Calculated properties

Zr4C3N (space group Pm-3m, #221) | MACE-MPA-0 (machine-learned potential) | bulk modulus B: 269 GPa